Crystal; Symmetry; Method; Remark; Highest optical phonon frequency at Γ [1/cm]
ScSbSe2Te; R3m; MACE-MPA-0+D3(BJ) (machine-learned potential); without LO-TO splitting; 265
intermetallic PtAuSn8; C222; PET-MAD-S 1.6 (machine-learned potential); without LO-TO splitting; 138
NiCuAl3; P-3m1; GGA-PBEsol; without LO-TO splitting; 382
scandium tantalum boride (ScTaB2); Pmn2_1; PET-OMat-S (machine-learned potential); without LO-TO splitting; 692
In5AsSb4; I-4m2; GGA-PBE; without LO-TO splitting; 186
Ti5Te2Se2; C2/m; PET-OMat-S (machine-learned potential); without LO-TO splitting; 293
Zr2SnSiO8; I-4m2; GGA-PBE; without LO-TO splitting; 901
intermetallic RuFe2Ni; P4/mmm; MACE-MPA-0 (machine-learned potential); without LO-TO splitting; 208